With r2SCAN-D4/SMD//B3LYP-D4, we obtain for the F⁻-mediated oxidation of the Si-Si linkage of cluster SiHF₂-SiH₃ (silicon model) by H₂O₂ in H2O (3 additional explicit water molecules, 1 M preassociated etchant, stepwise oxidation) (remark: this method missed its lab check) a Gibbs energy change ΔG for forming the prereaction complex from the separated reactants at 25 °C of 15.5 kJ mol⁻¹, a free-energy difference at 25 °C (first intermediate, an adduct, minus separated reactants) of 1.2 kJ mol⁻¹, a ΔG(TS2, 3 H transfers) vs. separated reactants at 25 °C of 17.9 kJ mol⁻¹, a relative free energy at 25 °C of the adduct formed as the second intermediate, with the sum of the isolated reactants set to zero of -5.0 kJ mol⁻¹, a Gibbs energy of the third transition state relative to the separated reactants (Si-O forms, Si-Si breaks, O-O breaks and 3 H transfers, 25 °C) of 2.3 kJ/mol and a Gibbs free energy change from the separated reactants to the product complex at 25 °C of -558.3 kJ mol⁻¹. With RPBE on rescaled r2SCAN geometries, we obtain for a free-standing (100) slab, 0.8 nm thick, of CuAl₂ [#140] (8 atomic planes, both surfaces truncated at the Al plane 1.09 Å above the next Al plane, ordered array of 3.5 Cl adatoms per nm² on the upper surface) a DOS(EF) normalised by the number of atoms in the conductor of 0.353 states/(eV atom). Calculations on an Al atom (bonded to O and 2 C, and to N of the surface) of intact adsorbed AlMe2(OiPr) on Si(100)-(2×1), with one NH2 and one H on each dimer, and every NH2 on the same side of the row (coverage 0.85 per nm²) with r2SCAN+rVV10 yield an internuclear distance of the aluminum-oxygen bond of 1.76 Å, an internuclear distance of the aluminum-carbon bond of 1.97 Å, an Al(adsorbate)-N(surface) bond distance of 2.02 Å and a perpendicular height above the outermost heavy atom of the adsorbate-free substrate of 1.7 Å. With r2SCAN+rVV10, we obtain for the etch step (*O)SiF3 + ClF3(g) → *OClF2 + SiF4(g) (ClF3 breaking the last Si-O back bond; once the site has reacted with 2 HF) on hydroxylated α-cristobalite SiO₂(101) (4.9 OH/nm², single silanols) (cell area 1.63 nm²) (remark: not checked against measurements) a reactant adsorption energy (negative if bound) of -0.57 eV, a ΔE_rxn with reactants and products at infinite separation of -0.13 eV, an overall reaction energy at the best site identified (reactants and products both separated) of -0.57 eV and a final-state energy relative to the separated reactants (products still adsorbed) of -0.45 eV.